DFT results

When Ni2GeSi (space group P21/m) (at 2.5 GPa) is calculated with MS2, the mean density of states in a window of roughly ±0.2 eV centred on E_F is 0.273 states/eV per atom.
We ran vdW-DF2 on In2BAlN4 (space group Cm) and found that its average electron effective mass is 0.17 m0.
When PdGe (palladium monogermanide) (space group P63/mmc) (starting prototype: NiAs) is calculated with PBE, the heat of formation is -0.36 eV/atom.
When In2TaVO8 (space group Amm2) is calculated with MACE-MPA-0 (machine-learned potential), the volume is 14.9 Å^3/atom.